When Ti-site Hf in Ti3Si (Pm-3n) (1/24 substitution) is calculated with MS-PBEl, the DOS near EF (about ±0.4 eV) is 1.329 states/eV per atom.
When Ti5MgN6 (C2/m) is calculated with r²SCAN, the enthalpy of formation is -1.84 eV atom⁻¹.
When the (100) surface of Co2PtNi (I4/mmm) (3.6 Å film) is calculated with WC, the magnetization M is 1.30 μB/atom.
When TaTiWMo5 (P42/mmc) is calculated with r²SCAN, the DOS near EF (about ±0.4 eV) is 0.626 states/eV per atom and the mixing enthalpy with respect to P42/mmc TaW2Mo5 and P42/mmc TaTi2Mo5 is -35.31 meV atom⁻¹.
When the (11-20) surface of BeCd4SSe4 (R3m) (8.2 Å film) is calculated with HSE, the ionization potential (IP) is 6.35 eV.
When HfSb (P213) is calculated with optB88-vdW, the DOS near EF (about ±0.4 eV) is 0.416 states/eV per atom.
We ran HSE on the ZnCu4Ni4(001) surface (I4/mmm) (3.6-Å-thick slab) and found that its DOS near EF (about ±0.2 eV) is 0.482 states/eV per atom.
When AuLuBaTe3 (Cmcm) is calculated with SevenNet-l3i5 (machine-learned potential), the Voigt–Reuss–Hill shear modulus is 10.73 GPa, the Young's modulus E in the Hill approximation is 29.03 GPa, the highest Γ-point phonon frequency of the simulation cell is 130.7 cm-1, the Poisson's ratio from the Hill-averaged bulk and shear moduli is 0.352, the aggregate compressional wave velocity VP is 2.490 km/s and the vt (polycrystal) is 1.189 km/s.